Mg2Ga2O5 [P21]
functional: DFT (r2SCAN)
optical dielectric constant calculated with r2SCAN: 2.90

LiAlO2 [P4/nmm]
functional: DFT (r2SCAN)
clamped-ion dielectric permittivity ε(∞): 2.65

K2(N3)Cl [R-3m]
functional: r2SCAN+rVV10
mass per unit volume: 1.83 g/cc
energy above the convex hull of competing phases: 33 meV/atom
E_coh per atom: 3.82 eV atom⁻¹

Zr2Te3 [R3m]
functional: r2SCAN+D4
cell volume per atom: 29 A^3/atom

LiNbB4 [P6/mmm]
functional: DFT (r2SCAN)
cell volume per atom: 9 A^3/atom

Na3Li3Al2F12 [Ia-3d]
functional: DFT (r2SCAN)
mass per unit volume: 2.83 g/cc
energy above the convex hull of competing phases: -8 meV/atom
E_coh per atom: 4.74 eV atom⁻¹
experiment: density = 2.8 g/cm³

PdBe3 [I4/mmm]
functional: DFT (r2SCAN)
cell volume per atom: 10 A^3/atom

Cd2PI [I-42d]
functional: at 0 K, r2SCAN+rVV10
largest clamped electro-optic coefficient: 10.28 pm/V
n³r^S in the optimum orientation: 161.5 pm/V
maximum clamped EO figure of merit n³r/ε_r (ε_r in the field direction): 14.61 pm/V

LiH2PO4 [Pna21]
functional: r2SCAN, of the electrons alone, at long wavelengths
refractive index (RI): 1.496
double refraction: 0.017

LiMgBe3Al [R3m]
functional: DFT (r2SCAN)
theoretical energy band gap: 0.0 eV

Zr2RuPt [Fm-3m]
functional: r2SCAN, from the optical spectrum
plasma frequency of the conduction electrons: 5.96 eV

SrHgSn [P63mc]
functional: DFT (r2SCAN)
formation energy: -0.6 eV atom⁻¹

BaMg2IrH8 [Pmmm], wavelength: 633, thickness: 10
functional: r2SCAN, for the best-conducting or the mean polarisation
lowest plasmon energy ħω_p (highest-conductivity or averaged polarization): 2.14 eV

Sc2Cd6SnC [R3m], wavelength: 532, thickness: 10
functional: DFT-PBEsol
b* value: 2
C*: 4
solar absorptivity of a planar surface: 19 %
visible light transmission (VLT) at 10 nm film thickness: 19 %
energy width of the hyperbolic regime: 0.00 eV
reflectivity difference ΔR between polarisations at λ = 532 nm: 8 points

SrNi2P2 [P4/mmm]
functional: DFT (r2SCAN)
cell volume per atom: 17 A^3/atom

CsNdNb2O7 [Pmc21]
functional: a switching path (energies and Berry phases in r2SCAN)
intrinsic coercive field: 9.3 MV/cm

HgSn2S5 [P21/m]
functional: r2SCAN+rVV10
separation ΔE between the top valence band and the next lower band at the hole band edge: 0.47 eV
minimum energy separation to the next conduction band for states near the CBM: 0.30 eV
smallest energy separation to the next band among states near the valence band maximum: 0.27 eV
lightest in-plane electron effective mass: 0.56 mₑ
conduction-band effective mass ratio in the layer plane (heaviest to lightest direction): 1.5

In2Nb3Br9 [C2/m]
functional: r2SCAN+rVV10
magnetic moment: 0.0 μ_B/atom

NbWO5(ClO2) [P1]
functional: r2SCAN+rVV10
formation energy: -1.8 eV atom⁻¹

TlRaLaF6 [I4mm]
functional: r2SCAN, of the electrons alone, at long wavelengths
refractive index (RI): 1.606
double refraction: 0.018

ZrTe5 [Cmcm]
functional: optB86b-vdW
formation energy: -0.5 eV atom⁻¹

TaPt3 [Pmmn]
functional: r2SCAN+rVV10
magnetic moment: 0.0 μ_B/atom

CsMgF3 [Pm-3m]
functional: DD-r2SCANH with spin-orbit coupling
theoretical energy band gap: 11.8 eV

CsSb3O4I2 [P1]
functional: DFT (r2SCAN)
optical dielectric constant calculated with r2SCAN: 4.60

RhPd3H4 [Pm-3m]
functional: DFT-PBEsol
cell volume per atom: 8 A^3/atom

BaCuAg [Pmma]
functional: DFT (r2SCAN)
mass per unit volume: 6.27 g/cc
energy above the convex hull of competing phases: 46 meV/atom
E_coh per atom: 3.07 eV atom⁻¹
DOS at E_F: 0.41 per eV per atom

AgNbS2 [P63mc]
functional: r2SCAN+rVV10
theoretical energy band gap: 0.0 eV

BeBrCl [C2/m]
functional: DFT (r2SCAN)
clamped-ion dielectric permittivity ε(∞): 2.79

Ba(BH4)2 [Fm-3m]
functional: hybrid DFT (HSE06)
theoretical energy band gap: 6.1 eV

double perovskite Pb2MgTeO6 [Fm-3m]
functional: DFT (r2SCAN)
clamped-ion dielectric permittivity ε(∞): 5.12
lowest zone-center optical phonon frequency: -105 cm-1
highest zone-centre phonon wavenumber with the longitudinal-optical (LO) correction: 769 cm-1

ScRh2B2C [I4/mmm]
functional: DFT (r2SCAN)
formation energy: -0.5 eV atom⁻¹

Dy2ZrS4 [Cmmm]
functional: DFT-PBEsol
G: 46 GPa
Young's modulus: 116 GPa